{"compound": "vanadium disilicide", "space_group": "P6222, #180", "system": "freestanding NW (wire axis ∥ [2-1-10], D = 0.79 nm), wire stoichiometry V6Si12, 18 atoms in the 1D unit cell", "method": "PBEsol on rescaled r2SCAN geometries", "remark": "not checked against measurements; partly reconstructed from the ideal cut", "per-atom excess energy E_exc vs. bulk (0 K) [eV atom⁻¹]": 0.956, "surface excess energy based on nominal area at 0 K [J m⁻²]": 2.44}
{"compound": "the reaction Rh(CH3)(PF3)2* → Rh(PF3)2* + CH3* on Al/Rh-terminated RhAl(110)", "method": "harmonic transition-state theory on rev-vdW-DF2", "remark": "this method missed its lab check on barriers", "log10(k_f/s⁻¹) at 200 °C": 11.8, "log10(k_f/s⁻¹) at 300 °C": 11.9, "log10(k_f/s⁻¹) at 400 °C": 12.0, "log₁₀(k_−1/s⁻¹), reverse step, per site with θ = 1 for each reacting adsorbate, T = 300 °C": 6.5}
{"compound": "SiH2SiH2 dissociation (SiH2SiH2* → 2 SiH2*) on the Si termination of IrSi(011) (b < a < c setting)", "method": "harmonic transition-state theory on rev-vdW-DF2", "remark": "this method missed its lab check on barriers", "log₁₀(k_−1/s⁻¹), reverse step, per site with θ = 1 for each reacting adsorbate, T = 300 °C": 0.8}
{"compound": "Cl adatom on clean GaP(110)", "system": "at an adsorbate coverage of 0.80 per square nanometre", "method": "HSE06-D3//r2SCAN+rVV10", "remark": "the same calculation in r2SCAN+rVV10 missed its lab check", "adsorption energy (negative if bound) [eV]": -2.51, "adsorption energy per half Cl2 molecule consumed, free Cl2 as reference [eV]": -1.20}
{"compound": "α-aluminium oxide", "space_group": "R-3c, #167", "system": "missing Al atom, charge 0, spin 3/2, about C3 symmetry, nucleus: Al with 6 O at 1.85 to 1.97 Å, 4.0 Å from the atom with the most spin, mean of 3 alike", "method": "r2SCAN on HSE06 geometries", "remark": "the ground state is unsure; the isotropic part lacks core polarization", "isotropic hyperfine parameter a for ²⁷Al [MHz]": 1.52, "²⁷Al anisotropic hyperfine constant b (A∥ = a + 2b) [MHz]": 0.67}
{"compound": "amorphous 1:1:2 indium-gallium-zinc oxide", "system": "O atom (bonded to 1 In, 1 Ga and 2 Zn at 1.93 to 2.19 Å), defect-free quenched configuration #4", "method": "DFT (r2SCAN)", "remark": "such values missed their lab check; a learned potential made the glass", "C_Q(¹⁷O) [MHz]": 2.27, "asymmetry parameter η of the electric field gradient tensor": 0.17}
{"compound": "reaction Mo((CH3)3CN)2(N(CH3)2)2* → Mo((CH3)3CN)2(N(CH3)2)* + N(CH3)2* on Mo(110) precovered with 1.7 N(CH3)2 per nm²", "system": "1.75 nm² of surface per periodic cell", "method": "harmonic transition-state theory on RPBE//rev-vdW-DF2", "remark": "may be too fast, as any rise to the separated fragments isn't counted", "log10 of the reactive sticking coefficient at 300 °C, neglecting site blocking by the layer": -19.2}
{"compound": "RuO4 adsorbed on amorphous SiO2 with 4.1 F per nm²", "system": "molecularly adsorbed at 0.69 per nm²", "method": "r2SCAN+rVV10", "remark": "one small patch, and a learned potential made the glass; the surface is metastable, as it has a lower form", "net QTAIM charge of the adsorbate [e]": -0.01, "vacuum level shift ΔE_vac due to adsorption [eV]": -0.03}